Q: What does HSE06 give for the B_Si–B_C pair in 4H-SiC in #186 (4H polytype, charge -1, spin 1/2, on the hexagonal site of Si and the quasi-cubic site of C, about Cs symmetry, nucleus: C with 1 B at 1.70 Å and 3 Si at 1.90 to 1.91 Å, 2.92 Å from the atom with the most spin, mean of 2 alike)?
A: The carbon-13 contact hyperfine coupling is 13.8 MHz, the axial component b of the carbon-13 hyperfine tensor (A∥ = a + 2b) is 5.42 MHz, the Voronoi spin population of the atom is 0.050 electrons, the s-projected spin magnetization within the atom's PAW sphere is 0.003 electrons and the PAW-sphere p spin population of the atom is 0.025 electrons.